Calculated properties

compound, space group, case, theory, lowest optical-branch frequency at the BZ center (negative for an imaginary mode) [1/cm]
SrAuCuSi2, No. 119, +0.8% uniaxial strain parallel to [001], PBEsol, 75.16
MgPb2Sn3Te6, No. 12, -, PET-OMat-S (machine-learned potential), 16.35
Ru2CuAl, No. 47, -, HSE06, 153.5
ZrIn2Ga, No. 139, at 1 GPa, PBEsol, 90.17